First-principles data

At the DFT-r2SCAN level, Al3P2As (Imm2) (+1.6% biaxial strain in the (001) plane, other dimensions held) shows a mean nearest-neighbour (NN) spacing of 2.407 Å, a min. Al–1NN distance of 2.395 Å and a longest Al bond length in the first coordination shell of 2.479 Å.
At the DFT-r2SCAN level, AlIn3NP3 (Cm) (+1.2% shear strain between [100] and [010]) shows a mean nearest-neighbour (NN) spacing of 2.256 Å, a min. P–1NN distance of 2.375 Å and a longest P bond length in the first coordination shell of 2.574 Å.
According to DFT-r2SCAN, Ta2InC (R3m) (on the lattice of Hf2InC) has a mean nearest-neighbour (NN) spacing of 2.471 Å and an average of the 3 shortest interatomic distances from the Ta site of 2.240 Å.
According to DFT-r2SCAN, hexagonal La2O3 (P-3m1) (+1.5% uniaxial strain along [1-100], other dimensions held) has a mean nearest-neighbour (NN) spacing of 2.451 Å, a min. O–1NN distance of 2.381 Å and a longest O bond length in the first coordination shell of 2.768 Å.
According to DFT-r2SCAN, tetragonal PTO (+2.25% shear strain between [001] and [100]) has a mean nearest-neighbour (NN) spacing of 1.975 Å, a min. Pb–1NN distance of 2.463 Å and a longest Pb bond length in the first coordination shell of 2.857 Å.
At the DFT-HSE06 level, wurtzite zinc sulphide (P63mc) (+6.75% shear strain between [1-100] and [0001]) shows a mean nearest-neighbour (NN) spacing of 2.340 Å, a min. S–1NN distance of 2.339 Å and a longest S bond length in the first coordination shell of 2.365 Å.
At the DFT-r2SCAN level, SrCa2S3 (P-3m1) (on the lattice of SrCa2Se3) shows a mean nearest-neighbour (NN) spacing of 3.011 Å and an average of the 6 shortest interatomic distances from the S site of 3.029 Å.
At the DFT-HSE06 level, K2ZnPbO4 (P2/m) (on the lattice of K2CdPbO4) shows a mean nearest-neighbour (NN) spacing of 2.344 Å and an average of the 6 shortest interatomic distances from the Zn site of 2.274 Å.
According to DFT-r2SCAN, Ba2Rh (P-3m1) (on the lattice of Ba2Au) has a mean nearest-neighbour (NN) spacing of 3.144 Å and an average of the 6 shortest interatomic distances from the Rh site of 3.144 Å.
At the DFT-r2SCAN level, Ag2Cu2InSn (I4mm) (on the lattice of Pd2Cu2InSn) shows a mean nearest-neighbour (NN) spacing of 2.643 Å and an average of the 9 shortest interatomic distances from the Ag site of 2.685 Å.
At the DFT-r2SCAN level, In2Te3 (R-3c) (on the lattice of Sc2Te3) shows a mean nearest-neighbour (NN) spacing of 2.855 Å and an average of the 6 shortest interatomic distances from the In site of 2.926 Å.
According to DFT-r2SCAN, Ba2AgCuSb2 (P-6m2) (on the lattice of Ba2AgCuAs2) has a mean nearest-neighbour (NN) spacing of 2.878 Å and an average of the 3 shortest interatomic distances from the Sb site of 2.599 Å.
According to DFT-r2SCAN, AgSb2 (P-3m1) (on the lattice of CdSb2) has a mean nearest-neighbour (NN) spacing of 3.028 Å and an average of the 6 shortest interatomic distances from the Ag site of 3.071 Å.
According to DFT-HSE06, ordered Si0.5Sn0.5 (P-6m2) (+1.6% biaxial strain in the (0001) plane, other dimensions held) has a mean nearest-neighbour (NN) spacing of 2.504 Å, a min. Si–1NN distance of 2.380 Å and a longest Si bond length in the first coordination shell of 2.629 Å.
According to DFT-r2SCAN, MnPd2Pb (Fm-3m) (on the lattice of MnPd2Sn) has a mean nearest-neighbour (NN) spacing of 2.767 Å and an average of the 8 shortest interatomic distances from the Pb site of 2.767 Å.
At the DFT-r2SCAN level, MgAs2 (I4122) (+1.8% shear strain between [110] and [001]) shows a mean nearest-neighbour (NN) spacing of 2.526 Å, a min. Mg–1NN distance of 2.655 Å and a longest Mg bond length in the first coordination shell of 2.678 Å.
At the DFT-r2SCAN level, MgAgSe2O6 (C2/m) (+2.4% uniaxial strain along [100], other dimensions held) shows a mean nearest-neighbour (NN) spacing of 1.770 Å, a min. Mg–1NN distance of 2.029 Å and a longest Mg bond length in the first coordination shell of 2.155 Å.
According to DFT-r2SCAN, Y2Si2O7 (C2/m) (on the lattice of Sc2Si2O7) has a mean nearest-neighbour (NN) spacing of 1.689 Å and an average of the 6 shortest interatomic distances from the Y site of 2.171 Å.
At the DFT-r2SCAN level, BaZnCu (P-6m2) (on the lattice of BaAuCu) shows a mean nearest-neighbour (NN) spacing of 2.901 Å and an average of the 3 shortest interatomic distances from the Zn site of 2.636 Å.
According to DFT-HSE06, ordered Mg0.5Zn0.5S (I-42d) (+3% uniaxial strain along [110], other dimensions held) has a mean nearest-neighbour (NN) spacing of 2.396 Å, a min. S–1NN distance of 2.374 Å and a longest S bond length in the first coordination shell of 2.480 Å.
At the DFT-r2SCAN level, CsKH2S2 (Pm) (+2% biaxial strain in the (100) plane, other dimensions held) shows a mean nearest-neighbour (NN) spacing of 1.937 Å, a min. S–1NN distance of 1.344 Å and a longest S bond length in the first coordination shell of 1.345 Å.
According to DFT-PBEsol, TaMoN2 (Cmc21) (on the lattice of TaNbN2) has a mean nearest-neighbour (NN) spacing of 2.194 Å and an average of the 6 shortest interatomic distances from the Mo site of 2.222 Å.
According to DFT-r2SCAN, Rh2CuSn (Fm-3m) (on the lattice of Rh2CuGe) has a mean nearest-neighbour (NN) spacing of 2.569 Å and an average of the 8 shortest interatomic distances from the Sn site of 2.569 Å.
At the DFT-r2SCAN level, GaAlPAs (R3m) (-3% uniaxial strain along [0001], other dimensions held) shows a mean nearest-neighbour (NN) spacing of 2.359 Å, a min. As–1NN distance of 2.406 Å and a longest As bond length in the first coordination shell of 2.410 Å.